Calculated properties

r2SCAN run on HfN4Zr3 (space group #12) finished: minimum first-shell distance around Zr = 2.285 Å, maximum first-shell Zr–neighbour separation r_max = 2.322 Å